When PdAuGa2 (P4/mmm) is calculated with r2SCAN+SOC, the density of states N(E) averaged over approximately EF ± 0.2 eV is 0.259 states/eV per atom.